{"compound": "La2Pd3Zn6", "space_group": "P-62m, No. 189", "method": "HSE", "density of states N(E) averaged over approximately E_F ± 0.4 eV [states/eV per atom]": 0.415}